First-principles data

| Compound | Space group | System | Method | Remark | Result |
|---|---|---|---|---|---|
| gaseous PtF3⁻ | - | singlet, anion of: platinum trifluoride | ωB97X-D3(BJ) | - | shortest Pt–F bond length (central atom to ligand) 1.913 Å; longest center-to-ligand Pt–F distance 1.971 Å; smallest angle subtended at platinum by two bonded fluorine atoms 94 degrees; maximum F–Pt–F valence angle 171 degrees |
| the gas-phase reaction Co(Me-amd)2 → Co(CH3NC(CH3)N)(Me-amd) + CH3 | - | Me-amd: N,N'-dimethylacetamidinate | rev-vdW-DF2//PBE0-D3(BJ) | not checked against measurements; a ground state's spin is unsure | ΔrH(298 K) 225.5 kJ mol⁻¹ |
| H interstitial near the amorphous HfO2/amorphous InGaZn4O7 interface | - | 1.1 Å deep in amorphous HfO2 measured from interface 1, site bonded to 1 O for charge +1 and to 1 Hf + 1 Zn for charge -1, Fermi level at the VBM of amorphous InGaZn4O7, H2 molecules as reservoir | DFT (r2SCAN) | one site in one model; not checked against measurements | defect formation energy E_f for q = +1 -1.98 eV |
| magnesia | No. 225 | recoil event initiated on the magnesium sublattice, single 61.6 eV recoil along [0.39 -0.47 -1] in a 184-atom cell at 0 K, 6-fold O coordination, launched 32° from the vector to a bonded neighbour, initial line of flight passing 1.1 Å from the O atom 1.8 Å ahead | r²SCAN molecular dynamics | - | distance of the primary knock-on atom (PKA) from its initial position at 3.05 fs 0.67 Å; distance of the primary knock-on atom (PKA) from its initial position at 4.6 fs 0.99 Å; distance of the primary knock-on atom (PKA) from its initial position at 6.75 fs 1.41 Å; distance of the primary knock-on atom (PKA) from its initial position at 10.37 fs 2.02 Å; distance of the primary knock-on atom (PKA) from its initial position at 15.11 fs 2.70 Å; distance of the primary knock-on atom (PKA) from its initial position at 22.88 fs 3.26 Å |
| body-centered cubic molybdenum | - | silicon substitutional | RPBE | the same calculation in PBEsol missed its lab check | Ω_rel -3.5 Å^3; biaxial strain coefficient of the formation energy, (110) plane, tensile strain positive 60 meV/%; strain derivative of the defect formation energy under uniaxial tension along [100] 27 meV/% |
| gaseous GeHEt3 | - | name: triethylgermane | ωB97M-V without VV10//ωB97X-D3(BJ) | not checked against measurements | α_iso (static, electronic) 16.0 Å^3 |
| Si(100)-(2×1), with one H on each dimer atom | - | etch step (*Ge)2(*SiH)SiH + HCl(g) → (*Ge)2SiHCl + *SiH2 (HCl breaking the Si-Si dimer bond; Ge in place of two of the site's Si neighbours), 1.18 nm² cell | transition-state theory on RPBE//r²SCAN+rVV10 | r2SCAN+rVV10 missed its lab check on barriers | log10 of the reaction rate per free site (s⁻¹) from the gas at 1 Torr and 25 °C -23.3; log10 of the reaction rate per free site (s⁻¹) from the gas at 1 Torr and 250 °C -11.9; log10 of the reaction rate per free site (s⁻¹) from the gas at 1 Torr and 600 °C -5.8 |
| bare Ru(0001) | - | reaction Ru(dmbd)(CO)3 → Ru(dmbd)(CO)2* + CO* (Ru(dmbd)(CO)3 = tricarbonyl(2,3-dimethylbutadiene)ruthenium) at a full inhibitor layer of (dimethylamino)trimethylsilane (bound by SiMe3(NMe2) → SiC5H14N* + ½ H2; 1.9 per nm²), 1.57 nm² cell | rev-vdW-DF2//r²SCAN+rVV10 | not checked against measurements; from a constrained structure, not a true saddle; the inhibitors move aside, over an unknown barrier; the top may be a constrained point on the way into the layer | transition-state energy referenced to the reactants at infinite separation 0.98 eV |
| RuAl (CsCl structure) Σ3 (111)[1-10] STGB containing Cl substituted for Ru | - | areal solute density 6.49 atoms/nm² | DFT (r2SCAN) | the solute changed the boundary's structure | minimum Cl–Al separation 2.49 Å; minimum Cl–Ru separation 2.66 Å; Q_Bader of solute Cl -0.84 e; extra boundary-normal displacement of the grains compared with the clean boundary (positive = expansion) 1.35 Å |
| amorphous InGaZnO_x (In/Ga/Zn molar ratio 5/1/6) | - | O atom (neighbours Zn at 1.97 Å (which has 4 O), Zn at 1.97 Å (4 O), In at 2.08 Å (5 O), Zn at 2.19 Å (5 O)), pristine, quenched model 2, 1 eV broadening, energies calibrated against the measured ZnO peak | r²SCAN with half a core hole | such values missed their lab check; a learned potential made the glass | oxygen K-edge XAS onset (0.25 Mb cross-section threshold) 531.40 eV; normalized first moment of the O K-edge XAS spectrum over 528–548 eV 538.76 eV; photon energy of the 1st of 5 absorption maxima at the oxygen K edge 533.0 eV; O K-edge XAS peak position (peak 2 of 5) 534.8 eV; energy of the 3rd of 5 peaks in the O K-edge XAS spectrum 538.3 eV; O K-edge XANES peak energy (peak 4 of 5) 541.7 eV |
| gas-phase reaction AlCl2(dmp) → AlCl2 + dmp | - | dmp: 3-dimethylaminopropyl | PBE0-D3(BJ) | not checked against measurements | bond dissociation enthalpy at 298 K 449.9 kJ mol⁻¹; reaction entropy at 298 K and 1 bar 220 J/(mol K) |
| adsorbate-free Co (0001) facet | - | C atom (in CH3; bonded to 3 H, and to 3 Co of the surface; one of 2 alike) of reacted AlMe3 (split into CH3Al (on Co) and 2 × CH3 (on Co)), adsorbate coverage of 1.19 per nm² | r²SCAN ΔSCF on r²SCAN+rVV10 geometries | its lab check passed, but had no case like this; other products may be lower | Fermi-referenced C 1s XPS binding energy calibrated to a single measured peak 283.88 eV |